{"formula": "Sc2ZnAl3", "sg": "Pmm2", "case": "neutral Zn vacancy (VZn), 36-atom cell, from the pure elements", "xc": "r2SCAN", "ΔEf [eV]": 1.73}
{"formula": "Mg6SiO8", "sg": "Fm-3m", "case": "neutral antisite Si on the Mg sublattice (SiMg), 60-atom cell, from the pure elements", "xc": "LDA", "remark": "doubtful: it includes the strain energy of another functional's geometry", "ΔEf [eV]": 5.65}
{"formula": "Sc3In2GaN6", "sg": "P-3m1", "case": "neutral interstitial O atom (O_i), 36-atom cell, from the pure elements", "xc": "HSE06", "remark": "doubtful: it includes the strain energy of another functional's geometry", "ΔEf [eV]": 0.04}
{"formula": "Ti2FeCoSb2", "sg": "P-4m2", "case": "neutral antisite Co on the Fe sublattice (CoFe), 24-atom cell, from the pure elements", "xc": "PET-OMat-S (machine-learned potential)", "ΔEf [eV]": -0.84}
{"formula": "YSc6InN8", "sg": "R3m", "case": "neutral N vacancy (VN) (site 6 of 8), 48-atom cell, from the pure elements", "xc": "BEEF-vdW", "remark": "doubtful: it includes the strain energy of another functional's geometry", "ΔEf [eV]": 1.55}
{"formula": "CoPdAu2In", "sg": "P3m1", "case": "neutral Co-on-Au antisite (8-fold site), 30-atom cell, from the pure elements", "xc": "OFR2", "remark": "doubtful: it includes the strain energy of another functional's geometry", "ΔEf [eV]": 1.28}
{"formula": "Ta13Cr3", "sg": "Amm2", "case": "neutral Ta vacancy (site 3 of 7), 32-atom cell, Ta-rich", "xc": "HSE06", "remark": "doubtful: it includes the strain energy of another functional's geometry", "ΔEf [eV]": 3.47}
{"formula": "Y2Co2Ga", "sg": "P4/mbm", "case": "neutral antisite Ga on the Co sublattice (GaCo), 30-atom cell, from the pure elements", "xc": "SevenNet-l3i5 (machine-learned potential)", "ΔEf [eV]": -0.56}
{"formula": "Pd2SbTe3", "sg": "P-3", "case": "neutral antisite Te on the Pd sublattice (TePd) (next to 2 Sb and 4 Te), 36-atom cell, from the pure elements", "xc": "PET-OMat-S (machine-learned potential)", "ΔEf [eV]": 1.33}
{"formula": "Ta2CrB6", "sg": "P6/mmm", "case": "neutral Cr vacancy (VCr), 36-atom cell, from the pure elements", "xc": "HSE06", "remark": "doubtful: it includes the strain energy of another functional's geometry", "ΔEf [eV]": 0.94}
{"formula": "Ca6ZnGa", "sg": "I4/mmm", "case": "neutral Zn vacancy, 32-atom cell, from the pure elements", "xc": "PBEsol", "remark": "doubtful: it relaxed to a cell whose proportions differ from the given one's by over 8%", "ΔEf [eV]": 0.78}
{"formula": "SnSi3C", "sg": "R3m", "case": "neutral Si vacancy (site 6 of 6), 40-atom cell, from the pure elements", "xc": "PBEsol", "ΔEf [eV]": -1.06}
{"formula": "ScHCl", "sg": "R-3m", "case": "neutral Cl self-interstitial (Cl_i), 24-atom cell, from the pure elements", "xc": "r2SCAN+D3(BJ)", "ΔEf [eV]": 1.34}
{"formula": "CrGa3", "sg": "P42/mnm", "case": "neutral Cr vacancy (VCr), 32-atom cell, Ga-rich", "xc": "PBEsol", "ΔEf [eV]": 1.38}
{"formula": "AgCu2Al4", "sg": "R-3m", "case": "neutral Cu vacancy (VCu), 28-atom cell, from the pure elements", "xc": "vdW-DF-cx", "remark": "doubtful: it includes the strain energy of another functional's geometry", "ΔEf [eV]": 0.94}
{"formula": "Fe3Co4", "sg": "I4/mmm", "case": "neutral antisite Co on the Fe sublattice (CoFe) (site 1 of 2), 35-atom cell, Fe-rich", "xc": "r2SCAN", "ΔEf [eV]": 0.95}